Computed values

DFT-HSE06 gives ZrO2 in the polar orthorhombic Pca2_1 structure with La replacing 3.12% and Sc replacing 3.12% of the cations, charge-balanced by vacancies on 1.56% of the O sites (0 GPa, Zr30LaScO63 quasirandom supercell, single configuration) (remark: not checked against measurements) an a of 5.276 Å, a lattice parameter b of 5.065 Å and a cell parameter c of 5.106 Å.
r2SCAN+rVV10 gives cubic zinc-blende AlN with 37.5% of the cations substituted by Mg and 12.5% by W (0 GPa, Al24Mg18W6N48 quasirandom supercell, single configuration) (remark: not checked against measurements) an a of 4.541 Å.
DFT-HSE06 gives orthorhombic Pca2_1 ZrO2:Sr (3.12% of cation sites) with compensating vacancies on 1.56% and additional uncompensated vacancies on 3.12% of the O sites (0 GPa, Zr31SrO61 quasirandom supercell, single configuration) (remark: not checked against measurements) an a of 5.275 Å, a lattice parameter b of 5.061 Å and a cell parameter c of 5.094 Å.
DFT-PBEsol gives P-substituted zinc blende AlN (2.08% of anion sites) (no applied stress or strain, modeled with an Al48PN47 cell) (remark: not checked against measurements) an a of 4.398 Å.
DFT-PBEsol predicts that (In, La) co-doped layered hexagonal AlN with 4.17% In and 4.17% La on the cation sites, layers held flat (0 GPa, Al44In2La2N48 quasirandom supercell, single configuration) (remark: not checked against measurements) has an a of 3.358 Å and a cell parameter c of 4.280 Å.
DFT (LDA) gives indium-doped GaN, hexagonal BN-like polymorph with planarity enforced, 16.7% cation-site doping (in-plane lattice fixed to that of wurtzite (0001) at 0% biaxial strain, one Ga40In8N48 special quasirandom structure) (remark: not checked against measurements) an a of 3.211 Å and a cell parameter c of 5.145 Å.
DFT-PBEsol gives ZnO:Si with compensating cation vacancies, layered hexagonal with the layers fixed flat, cation-site fractions 4.17% Si and 4.17% vacant (0 GPa, Zn44Si2O48 quasirandom supercell, single configuration) (remark: not checked against measurements) an a of 3.396 Å and a cell parameter c of 4.463 Å.
DFT-PBEsol gives (In, Ta) co-doped SrHfO3 perovskite (1 In and 1 Ta on Hf sites per 8 f.u.) (lowest-energy configuration found, zero stress, space group P-1, pseudocubic axes with a ≤ b ≤ c) (remark: not checked against measurements) a lattice constant a of 4.058 Å, a b of 4.066 Å, a unit-cell edge length c of 4.078 Å, a V_cell/Z of 67.31 Å³, a mean interoctahedral B–X–B bond angle of 156.5 ° and a maximum deviation of the cell angles from 90° of 0.4 °.
DFT-r2SCAN predicts that cubic zinc-blende GaN with 8.33% of the cations substituted by Zn and 8.33% by Ge (0 GPa, Ga40Zn4Ge4N48 quasirandom supercell, single configuration) (remark: not checked against measurements) has an a of 4.501 Å.
DFT-PBEsol predicts that polar orthorhombic (Pca21) Hf0.75Zr0.25O2 with Ti on 3.12% of the cation sites (stress-free, one quasi-random Hf23Zr8TiO64 cell) (remark: not checked against measurements) has an a of 5.231 Å, a lattice parameter b of 5.016 Å and a cell parameter c of 5.042 Å.
RPBE predicts that Hf1 O2 (space group Pca2_1, #29) (polar orthorhombic structure, axes b < c < a) has a lattice constant a of 5.339 Å, a b of 5.099 Å and a cell parameter along the c axis of 5.135 Å.
DFT (LDA) predicts that rocksalt-structured Al0.67Sc0.33N with 2.08% of its cation sites taken by Zn and 2.08% by Ti (0 GPa, Al30Sc16TiZnN48 quasirandom supercell, single configuration) (remark: not checked against measurements) has an a of 4.185 Å.
DFT-PBEsol predicts that Nb1 Si2 (space group P6_222, #180) (C40 type) has a lattice constant a of 4.770 Å and a cell parameter along the c axis of 6.575 Å. Experiment gives it a = 4.8, c = 6.59 Å (C40).
DFT-HSE06 gives polar orthorhombic (Pca21) HfO2 with Sr on 6.25% of the cation sites and Mo on 6.25% of the cation sites (stress-free, one quasi-random Hf28Sr2Mo2O64 cell) (remark: not checked against measurements) an a of 5.304 Å, a lattice parameter b of 5.069 Å and a cell parameter c of 5.098 Å.
r2SCAN+rVV10 gives Ruddlesden-Popper Ba5Hf4O13 (stress-free, space group I4/mmm, the ideal Ruddlesden-Popper cell's axes a ≤ b) a lattice constant a of 4.163 Å, a b of 4.163 Å, a unit-cell edge length c of 38.391 Å and a V_cell/Z of 332.66 Å³.
r2SCAN+rVV10 gives perovskite BaTiO3 with 1 In for Ti and 1 Ta for Ti in 8 formula units (lowest arrangement found, stress-free, space group Cm, pseudocubic axes a ≤ b ≤ c) (remark: not checked against measurements) a lattice constant a of 4.024 Å, a b of 4.024 Å, a unit-cell edge length c of 4.090 Å, a V_cell/Z of 66.24 Å³, a mean interoctahedral B–X–B bond angle of 173.3 ° and a maximum deviation of the cell angles from 90° of 0.2 °.
DFT-r2SCAN predicts that cubic zinc-blende GaN with 16.7% of the cations substituted by Sr and 16.7% by Si (0 GPa, Ga32Sr8Si8N48 quasirandom supercell, single configuration) (remark: not checked against measurements) has an a of 4.613 Å.
DFT-PBEsol gives rocksalt-structured GaN with 16.7% of its cation sites taken by Mg and 16.7% by Ge (0 GPa, Ga32Mg8Ge8N48 quasirandom supercell, single configuration) (remark: not checked against measurements) an a of 4.231 Å.
DFT (LDA) predicts that zinc blende AlN with Ga on 12.5% of the cation sites and Y on 12.5% of the cation sites (stress-free, one quasi-random Al36Ga6Y6N48 cell) (remark: not checked against measurements) has an a of 4.459 Å.
DFT-r2SCAN predicts that polar orthorhombic (Pca21) HfO2 with Sr on 3.12% of the cation sites and Ta on 6.25% of the cation sites (stress-free, one quasi-random Hf29Ta2SrO64 cell) (remark: not checked against measurements) has an a of 5.258 Å, a lattice parameter b of 5.039 Å and a cell parameter c of 5.071 Å.
DFT (LDA) predicts that a (110) superlattice of perovskite SrZrO3 and BaZrO3 (1 and 1 cation planes in turn, stress-free, space group P42mc, pseudocubic axes a ≤ b) (remark: not checked against measurements) has a lattice constant a of 4.103 Å, a b of 4.103 Å, a unit-cell edge length c of 4.106 Å, a V_cell/Z of 69.11 Å³ and a mean interoctahedral B–X–B bond angle of 160.5 °.
DFT (LDA) gives zinc-doped BeO, hexagonal BN-like polymorph with planarity enforced, 33.3% cation-site doping (0 GPa, Be32Zn16O48 quasirandom supercell, single configuration) (remark: not checked against measurements) an a of 2.889 Å and a cell parameter c of 4.759 Å.
DFT-PBEsol gives CaTiO3 (perovskite, 8 f.u. cell, 1 Ba in place of Ca, 1 Zr in place of Ti) (single SQS, zero stress, space group P1, pseudocubic axes with a ≤ b ≤ c) (remark: not checked against measurements) a lattice constant a of 3.840 Å, a b of 3.888 Å, a unit-cell edge length c of 3.890 Å and a V_cell/Z of 58.08 Å³.
DFT-PBEsol gives NaCl-type Zn0.67Mg0.33O with Al on 8.33% of cation sites, compensated by 4.17% cation-site vacancies (0 GPa, Zn26Mg16Al4O48 quasirandom supercell, single configuration) (remark: not checked against measurements) an a of 4.222 Å.